{"formula": "Y₈Ti₅Tc₃O₂₈", "sg": "R3̄m", "xc": "r²SCAN+U", "maximum local moment m_max [Bohr magnetons]": 1.72, "net magnetization [T]": 0.00, "energy of the lowest non-ferromagnetic order relative to the ferromagnetic state [meV per magnetic atom]": -24}